Calculations on Au₅HI₄ (space group #139) with PET-OMAD-S+D3(BJ) (machine-learned potential) (remark: without LO-TO splitting) yield a top optical phonon of 352 cm⁻¹.
Calculations on PbSi (space group #225) with r²SCAN yield a density of states within about 0.2 eV of the Fermi level of 0.563 states/eV per atom and a mean Fermi velocity of 13.56 10⁵ m/s.